Crystal & Symmetry & System & Theory & Remark & Result \\
\hline
ScF3(100) surface at a six-coordinate site & - & reaction Sc* + 3 F* + 2 HI(g) → Sc vacancy + ScFI2(g) + 2 HF(g) at a top Sc atom (originally bonded to 6 F), 1.62 nm² cell & ωB97M-V//r²SCAN+rVV10 & r2SCAN+rVV10 missed its lab check on which materials etch; includes a rearrangement of the surface; the vacancy's form may be peculiar to r2SCAN+rVV10 & ΔE_overall per atom removed 5.03 eV \\
the gas-phase dissociative ionization e⁻ + ScH(NHMe)2 → Sc(NHMe)2⁺ + H + 2 e⁻ & - & - & r²SCAN-D4//ωB97X-D3(BJ) & not checked against measurements & reaction threshold energy from thermochemistry at 0 K 8.46 eV \\
dissociative ionization of gaseous VI2 into VI + I⁺ + 2 e⁻ by electron impact & - & - & r²SCAN-D4//ωB97X-D3(BJ) & not checked against measurements; includes a large, rough spin-orbit shift & reaction threshold energy from thermochemistry at 0 K 13.71 eV \\
clean (111) surface of bixbyite In2O3 & - & ligand transfer O* + BBr3 → O-BBr2* + Br*, which hands Br to a top In atom (originally bonded to 5 O), 1.78 nm² cell & r²SCAN+rVV10 & not checked against measurements; a higher saddle may lie on the way; the barrier may be largely the molecule's release from another site; the ligand ends on another atom; the saddle covers only a later part of the step & energy barrier from the adsorbed state 1.03 eV; transition-state energy relative to the separated reactants -1.87 eV \\
bare Mo(110) surface & - & Ru atom (bonded to 7 C, and to 3 Mo of the surface) of intact adsorbed (benzene)(1,3-cyclohexadiene)ruthenium, coverage 0.89 per nm² & PBEsol ΔSCF on r²SCAN+rVV10 geometries & its lab check passed, but had no case like this; partly dissociated, with a bond stretched by over 18%; its calibration, in a metal, may not carry over; less sure for a transition metal in a compound & ruthenium 3d5/2 electron binding energy below the Fermi level after calibration against a single experimental peak 280.23 eV \\
gas-phase reaction YCp2(NEtMe) → YCp2 + NEtMe & - & - & a collision-limit estimate on ωB97M(2)//PBE0-D3(BJ) & not checked against measurements & upper limit of log10 k∞ (k∞ in s⁻¹) at 200 °C -18.2; upper limit of log10 k∞ (k∞ in s⁻¹) at 300 °C -11.4; upper limit of log10 k∞ (k∞ in s⁻¹) at 400 °C -6.7 \\
the reaction CH3NH2* → CH2NH2* + H* on Si-terminated TaSi2(10-12) & - & - & rev-vdW-DF2 & this method missed its lab check & E_a from the adsorbed reactant 1.35 eV; TS energy vs. gas-phase reactant 0.30 eV \\
Cu & Fm-3m & in uniaxial strain normal to (111), lateral lattice held & r2SCAN & not checked against measurements; approximate; only a few wavevectors were tested & true stress at the onset of the first instability (elastic) 22.9 GPa; engineering strain at which the crystal first becomes unstable in tension 15.0 % \\
bare (-111)-oriented monoclinic HfO2 surface & - & ordered monolayer of the carboxylic acid C3H6O2 (R-COOH → RCOO* + H*, R = ethyl, H* on a surface anion) & rev-vdW-DF2 & not checked against measurements; a small difference, which magnifies errors & ΔE per added molecule (2.29 → 4.58 molecules/nm², ΔE < 0 favorable) -1.6 eV \\
wurtzite AlN co-doped with Ca (8.33% of cation sites) and Si (8.33% of cation sites) & - & (0001) film at +2% biaxial strain, one quasi-random Al40Ca4Si4N48 cell, single domain & PBEsol & not checked against measurements & stress-form piezoelectric constant (e33) 2.01 C/m2; stress-form piezoelectric constant (e31) -0.48 C/m2; stress-form piezoelectric constant (e15) -0.25 C/m2; e31,f piezoelectric coefficient of a substrate-clamped film -1.31 C/m2 \\
isolated neutral B–In diatomic system & - & lowest electronic state found, relative to the separate atoms & scalar-relativistic MP2 & not checked against measurements & interaction energy at a separation of 0.9 Å 68.60 eV; interaction energy at a separation of 1 Å 44.18 eV; interaction energy at a separation of 1.1 Å 28.97 eV; interaction energy at a separation of 1.2 Å 19.01 eV; interaction energy at a separation of 1.3 Å 12.25 eV; interaction energy at a separation of 1.4 Å 7.567 eV \\
Σ3 (112)[1-10] symmetric tilt CSL boundary in CsCl-type RhAl with Al substituted by Ti & - & one solute atom per 0.87 nm² & PBEsol & not checked against measurements & energy change on moving the solute from a substitutional site in bulk RhAl to the most stable segregation site -0.21 eV \\
rock-salt yttrium phosphide & - & r2SCAN structure & r²SCAN with spin–orbit coupling & - & resistivity–mean free path product, constant-λ approximation 104 ×10⁻¹⁶ Ω m² \\
Tl-doped InAs (F-43m, 5.6×10²⁰ cm⁻³, 3.12% of In sites substituted) & - & periodic array of neutral dopants, at the undoped r2SCAN+rVV10 lattice, no spin-orbit coupling & LAK on r²SCAN geometries & not checked against measurements & M_rms·V_cell for dopant scattering of electrons (q = 0.90 Å⁻¹, states 1.27 eV from E_c) 83 eV Å³ \\
gas-phase dissociative electron attachment e⁻ + MoCpMe(CO) → MoCpMe⁻ + CO & - & - & B2GP-PLYP-D3(BJ)//ωB97X-D3(BJ) & not checked against measurements; a ground state's spin is unsure & reaction threshold energy from thermochemistry at 0 K 1.02 eV \\
decomposition of surface-bound CH to surface-bound carbon and hydrogen atoms on aluminum/scandium-terminated Al3Sc(111) & - & - & harmonic transition-state theory on rev-vdW-DF2 & this method missed its lab check on barriers & log10(k_f/s⁻¹) at 200 °C -0.8; log10(k_f/s⁻¹) at 300 °C 1.7; log10(k_f/s⁻¹) at 400 °C 3.4 \\